crystal; symmetry; functional; result
orthorhombic Y3Ni4Ge4 (yttrium nickel germanide); Immm; r²SCAN; mean formation energy of a set of vacancies 1.74 eV
monoclinic Sr11Cd6Sb12 (strontium cadmium antimonide); C2/m; r²SCAN; E_form -0.99 eV atom⁻¹